* HfAuAl (P-6m2), neutral Au vacancy, 36-atom host supercell, chemical potentials taken from the elemental phases: WC (remark: doubtful: it includes the strain energy of another functional's geometry) formation energy 2.73 eV
* Cs2TeCl4I2 (I4/mmm), (101) surface, 6.3 Å film: HSE mean distance to the nearest neighbour 2.862 Å, distance between the film's outermost nuclei 4.106 Å, shortest distance between two atoms 2.552 Å
* Mg3MoO6 (R3), Sb at the Mg position (site 1 of 3), 1/21 substitution: r²SCAN substitution energy 4.55 eV
* PtSi (I4/mcm), (100) facet, thickness t = 8.2 Å: GGA-PBEsol work function 4.67 eV; vs lab value: PtSi (Pnma): work function = 5.4 eV (approximate mid-value of reported values)
* Sr3CaAu2P2 (Cm): r²SCAN bulk modulus 34 GPa
* Zr2FeIn (P4/mmm), (110) surface, 4.4 Å film: r²SCAN calculated band gap 0.00 eV
* Zr3TiNi4Ge4 (P-43m): GGA-PBEsol longitudinal speed of sound in a polycrystal 6.063 km/s, transverse speed of sound in a polycrystal 3.445 km/s, elastic Debye temperature 452.5 K
* IrIn2 (Fm-3m), (110) surface, 6.7 Å film: HSE (remark: doubtful: it includes the strain energy of another functional's geometry) surface energy 1.08 J/m²